When BiAl2La5 [I4/mcm, No. 140] is calculated with r2SCAN, the log moment slope with log volume is 1.74 and the hydrostatic bulk modulus is 42.0 GPa.

When ZrMnAl [Amm2] is calculated with r2SCAN, the log moment slope with log volume is 1.16 and the hydrostatic bulk modulus is 97.5 GPa.

We ran r2SCAN on Ir3Co3Ta2 [Pmmm, No. 47] and found that its log moment slope with log volume is 3.79 and its hydrostatic bulk modulus is 256 GPa.

We ran r2SCAN on AlMn2Hf2 [P4/mbm, No. 127] and found that its log moment slope with log volume is 0.95 and its hydrostatic bulk modulus is 108 GPa.

When ScMnLa2S5 [Cmc21, No. 36] is calculated with r2SCAN, the log moment slope with log volume is 0.21 and the hydrostatic bulk modulus is 73.9 GPa.

When GdFe6Sn6 [Cmcm] is calculated with r2SCAN, the log moment slope with log volume is 0.50 and the hydrostatic bulk modulus is 101 GPa.

We ran r2SCAN on Zn11CoSc [C2/m, No. 12] and found that its log moment slope with log volume is 2.65 and its hydrostatic bulk modulus is 100 GPa.

When NbTiC [P3m1, No. 156] is calculated with r2SCAN, the log moment slope with log volume is 1.36 and the hydrostatic bulk modulus is 185 GPa.

When Y3ZnSi3 [Imm2] is calculated with r2SCAN, the log moment slope with log volume is -0.77 and the hydrostatic bulk modulus is 89.9 GPa.

When Mn2Pd8In [C2/m] is calculated with r2SCAN, the log moment slope with log volume is 0.33 and the hydrostatic bulk modulus is 157 GPa.

We ran r2SCAN on Co3NiAs12 [R-3] and found that its log moment slope with log volume is 9.01 and its hydrostatic bulk modulus is 117 GPa.

When Hf2TiZn [P4/mmm] is calculated with r2SCAN, the log moment slope with log volume is 1.65 and the hydrostatic bulk modulus is 112 GPa.

We ran r2SCAN on BiSrBa2O6 [P21/c, No. 14] and found that its log moment slope with log volume is 0.20 and its hydrostatic bulk modulus is 90.9 GPa.

When CaBaSb [P4/nmm, No. 129] is calculated with r2SCAN+rVV10, the log moment slope with log volume is 0.27 and the hydrostatic bulk modulus is 30.8 GPa.

When CoRh4Zn2Ge [P4/mmm] is calculated with r2SCAN, the log moment slope with log volume is 0.36 and the hydrostatic bulk modulus is 210 GPa.

When Al3NiCo2 [P4/mmm, No. 123] is calculated with r2SCAN, the log moment slope with log volume is 2.49 and the hydrostatic bulk modulus is 176 GPa.

We ran r2SCAN on PtCoSi [F-43m, No. 216] and found that its log moment slope with log volume is 6.31 and its hydrostatic bulk modulus is 169 GPa.

When Pd4CoSc5 [P4/mmm, No. 123] is calculated with r2SCAN, the log moment slope with log volume is 1.40 and the hydrostatic bulk modulus is 116 GPa.

We ran r2SCAN on Pd2YbSi [Pnma, No. 62] and found that its log moment slope with log volume is -0.72 and its hydrostatic bulk modulus is 121 GPa.

When Mn8MoHf3 [P1, No. 1] is calculated with r2SCAN, the log moment slope with log volume is 1.71 and the hydrostatic bulk modulus is 91.0 GPa.

When ZrTi3Se6 [R-3] is calculated with r2SCAN, the log moment slope with log volume is 4.63 and the hydrostatic bulk modulus is 57.1 GPa.

We ran r2SCAN on antiperovskite SnCa3N and found that its log moment slope with log volume is 0.62 and its hydrostatic bulk modulus is 58.1 GPa.

When PtFe8Ta3 [R3m, No. 160] is calculated with r2SCAN, the log moment slope with log volume is 1.24 and the hydrostatic bulk modulus is 199 GPa.

When Pt6FeCr [P4/mmm, No. 123] is calculated with r2SCAN, the log moment slope with log volume is 0.50 and the hydrostatic bulk modulus is 240 GPa.